Calculated properties

When an F atom (bonded to C; one of 3 alike) of intact adsorbed CF3I on clean Cu(111) (adsorption density 1.14 nm⁻²) is calculated with RPBE ΔSCF on r²SCAN+rVV10 geometries (remark: its lab check passed, but had no case like this; a charge-transfer final state, so the main line may lie higher), the core-level F 1s binding energy (from the Fermi level, calibrated to one measured line) is 687.49 eV.

When an F atom (bonded to Ti of the surface) of adsorbed atomic F on NH-terminated TiN(111) (1 ML of NH on the sites of the next N layer) (adsorption density 1.08 nm⁻²) is calculated with PBEsol ΔSCF on r²SCAN+rVV10 geometries (remark: its lab check passed, but had no case like this; an idealized termination; a bond of the surface opens; the hole is probably overscreened in this small cell), the core-level F 1s binding energy (from the Fermi level, calibrated to one measured line) is 685.57 eV.

We ran HSE06 ΔSCF on r²SCAN+rVV10 geometries on an F atom (bonded to C, and to Hf of the surface) of intact adsorbed CHF3 on fluorinated monoclinic HfO2(-111), with 18.3 F per nm² (coverage 0.76 per nm²) (remark: its lab check passed, but had no case like this; the surface is metastable, as it has a lower form) and found that its core-level F 1s binding energy (from the vacuum level of the adsorbate-free surface, calibrated to one measured line) is 694.21 eV.

When an F atom (bonded to Mo; F-Mo 1.86 Å; one of 2 alike) of intact adsorbed MoF6 on clean Al(111) (adsorption density 0.91 nm⁻²) is calculated with r²SCAN ΔSCF on r²SCAN+rVV10 geometries (remark: its lab check passed, but had no case like this; at best metastable, as a reacted form is lower; a charge-transfer final state, so the main line may lie higher), the core-level F 1s binding energy (from the Fermi level, calibrated to one measured line) is 683.53 eV.